SiH2Cl2/Si(100) adsorption system, bare p(2×2) substrate with buckled dimers, intact molecule, surface coverage 0.85 nm^-2 by rev-vdW-DF2//r2SCAN+rVV10 (remark: the same calculation in r2SCAN+rVV10 missed its lab check; at best metastable, as a reacted form is lower in r2SCAN+rVV10) -> E_ad (negative values indicate attraction to the surface) -0.47 eV
HfCp2Cl2 adsorbed on hydroxylated monoclinic ZrO2(-111), with 4.5 bridging OH per nm², intact molecule, surface coverage 0.75 nm^-2 by r2SCAN+rVV10 (remark: not checked against measurements; partly dissociated, with a bond stretched by over 18%; at best metastable, as a reacted form is lower in r2SCAN+rVV10; a bond of the surface opens) -> E_ad (negative values indicate attraction to the surface) -1.54 eV
InMe2(OiPr) adsorbed on hydroxylated α-Al2O3(0001), with 15.3 bridging OH per nm², intact molecule, surface coverage 0.73 nm^-2 by ωB97M-V//r2SCAN+rVV10 (remark: not checked against measurements; counts from the monomer, though the vapour can be largely dimers) -> E_ad (negative values indicate attraction to the surface) -2.04 eV
N2H4 adsorbed on α-cristobalite SiO2(101) with 4.9 Si-CH3 per nm², coverage 0.61 per nm², intact by ωB97M-V//r2SCAN+rVV10 (remark: not checked against measurements) -> E_ad (negative values indicate attraction to the surface) -0.41 eV
CO adsorbate on a hydroxylated Y2O3(111) surface (bixbyite structure) with a bridging OH coverage of 3.1 per nm², intact molecule, surface coverage 0.52 nm^-2 by HSE06-D3//r2SCAN+rVV10 (remark: not checked against measurements) -> E_ad (negative values indicate attraction to the surface) -0.39 eV
trimethylaluminum, Al(CH3)3, on Ge(111) with a single Cl atop each top-layer Ge, intact molecule, surface coverage 0.80 nm^-2 by HSE06-D3//r2SCAN+rVV10 (remark: not checked against measurements; counts from the monomer, though the vapour can be largely dimers) -> E_ad (negative values indicate attraction to the surface) -0.41 eV
atomic Cl adsorbed on a free monolayer of MoS2, coverage 0.72 per nm² by r2SCAN+rVV10 (remark: not checked against measurements) -> E_ad (negative values indicate attraction to the surface) -0.85 eV, adsorption energy E_ads, with ½ E(Cl2) as the adsorbate reference 0.46 eV
H2 adsorbed on Ir(111) precovered with 5.8 O per nm², 1.03 nm² cell by r2SCAN+rVV10//rev-vdW-DF2 (remark: the same calculation in rev-vdW-DF2 missed its lab check on clean surfaces; a stray imaginary mode, so a lower structure may lie near; an adsorbed state may be short-lived; only a state on top of the layer, and a chemisorbed one may have been missed) -> adsorption energy, with more negative values meaning stronger binding 0.05 eV
Hf(NMe2)4 adsorbed on β-Si3N4(0001) with 6.0 F and 6.0 NH per nm², coverage 0.67 per nm², intact by ωB97M-V//r2SCAN+rVV10 (remark: not checked against measurements) -> E_ad (negative values indicate attraction to the surface) -0.75 eV
Hf(NEtMe)4 adsorbed on bare Cu(111), coverage 0.67 per nm², intact by r2SCAN+rVV10 (remark: this method missed its lab check) -> E_ad (negative values indicate attraction to the surface) -1.93 eV
Ta(NMe2)5 adsorbed on bare bixbyite In2O3(111), coverage 0.56 per nm², intact by RPBE-D3//r2SCAN+rVV10 (remark: not checked against measurements; partly dissociated, with a bond stretched by over 18%) -> E_ad (negative values indicate attraction to the surface) -1.31 eV
NH3 adsorbate on RuAl(100), Al-terminated by RPBE//rev-vdW-DF2 (remark: the same calculation in rev-vdW-DF2 missed its lab check) -> adsorption energy, with more negative values meaning stronger binding -0.57 eV